Computed values

Within r²SCAN, the carbon–hafnium complex (C_Si–Hf_Si) in beta-Si3N4 is found to have a minimum energy found with respect to the nearest pair for charge 0 and defect–defect distance 3.89 Å of 0.92 eV. A neutral vacancy on the silicon sublattice in Rh2DySi2 (space group I4/mmm) (Si-rich regime) was studied in r²SCAN, where its energy of formation with atoms fixed at their unrelaxed positions equals 3.49 eV and its change in total magnetic moment excluding 4f moments equals 0.0 μ_B. Within r²SCAN, Os6La4O19 (100) (space group I23) (top layer 2 O, then O) is found to have a surface energy γ of 1.54 J m⁻². ZnCdMg30O32 (100) (space group P4/mmm) (top layer Mg8O8, then Mg8O8 and Mg8O8, from the bulk band edges) was studied in HSE06, where its conduction band minimum below the vacuum level equals 0.14 eV.